Simulation summary

Ga4AlAs4Sb (space group Imm2) | GGA-PBEsol (remark: doubtful: it includes the strain energy of another functional's geometry) | formation energy: -0.29 eV/atom
GaAlO3 (space group R-3), (10-11) surface, 8.1 Å film | DFT-LDA | IP: 7.56 eV
FeO (space group P42/mmc), (101) slab, 7.4 Å thick layer | GGA-PBE (remark: not the ground state) | vacuum work function: 4.59 eV; vs experiment: FeO (NaCl type, Fm-3m): work function 3.85 eV
CuPt-ordered Ga2AsSb, (11-20) slab, 10.6 Å thick layer | GGA-PBE | average nearest-neighbor distance: 2.528 Å | vertical distance between the film's topmost and bottommost nuclei: 9.281 Å | shortest interatomic distance: 2.455 Å
K2NiF4-type Ba2ZrO4, (001) slab, 13.4 Å thick layer | HSE06@PBE | IP: 5.00 eV
Ga2NAs (space group P3m1), (11-20) slab, 3.6 Å thick layer | RPBE | electron affinity: 3.11 eV
SnGe4 (space group I-4m2) | AM05 | D(E) averaged from about 0.4 eV below to about 0.4 eV above EF: 0.078 states/eV per atom
Sr2GaVO6 (space group Fm-3m), F substituting for O, 1 in 24 | GGA-PBE | a-axis lattice constant: 7.791 Å | average bond length at the dopant site (2 nearest neighbors): 2.086 Å | ΔV/V (per-atom volumes): 0.749 %
In3GaN4 (space group P3m1), O_{N} center (site 4 of 4), substitution level 1/16 | PBE+D3 (remark: doubtful: it includes the strain energy of another functional's geometry) | substitution energy: -2.07 eV
LaCuOSe (space group P4/nmm), Cu_{Se}^{0} center, 32-atom host supercell, chemical potentials taken from the elemental phases | MACE-MPA-0 (machine-learned potential) | formation enthalpy: 2.89 eV
CoWP (space group Pnma) | GGA-PBEsol | volume: 11.8 Å³ per atom
Co2Os (space group C2/c) | optB88-vdW | D(E) averaged from about 0.4 eV below to about 0.4 eV above EF: 1.216 states/eV per atom
1T-SnSe2 (space group P-3m1), sheet, 2 layers | MS2 | effective mass of electrons: 0.32 m₀
Sr2Cu3O5 (space group Immm) | RPBE | volume: 13.3 Å³ per atom
FeCo, (110) thin film, about 8 Å thick, with molybdenum in place of the outermost cobalt | GGA-PBEsol | vacuum work function: 4.87 eV
HfTiO4 (space group P21/m), V_{Hf}^{0} center, 24-atom host supercell | GGA-PBE (remark: doubtful: the cells may be in different spin or electronic states, so their differences needn't come from the stated change) | total magnetic moment per cell: 4 μ_B | largest atomic spin magnetic moment: 0.772 μ_B
NiAs2, (001) thin film, thickness t ≈ 9 Å | GGA-PBE | D(E) averaged from about 0.2 eV below to about 0.2 eV above EF: 0.487 states/eV per atom
NbGeSb (space group P4/nmm), (100) slab, 3.7 Å thick layer | GGA-PBE | vacuum work function: 4.22 eV
hexagonal TaB2, (11-20) slab, 7.7 Å thick layer | rSCAN (remark: doubtful: it includes the strain energy of another functional's geometry) | γ_surf: 2.32 J/m2
YScF6 (space group Fm-3m), Zr_{Y} center, substitution level 1/4 | r2SCAN meta-GGA | substitution energy: 3.40 eV
SnSSe (space group P3m1) | HSE06 hybrid DFT | computed direct gap Eg,dir: 1.791 eV
Mg4GeSiO8 (space group P3m1), V_{O}^{0} center (site 4 of 4), 28-atom host supercell | PBE0@PBE | computed maximum gap around the Fermi energy: 4.707 eV | computed gap between the highest occupied and lowest unoccupied levels: 4.707 eV
C11b MoSi2, (001) slab, 15.7 Å thick layer | GGA-PBEsol | γ_surf: 2.62 J/m2
příbramite (CuSbSe2) (space group Pnma), (010) slab, 4.0 Å thick layer | GGA-PBE | γ_surf: 0.11 J/m2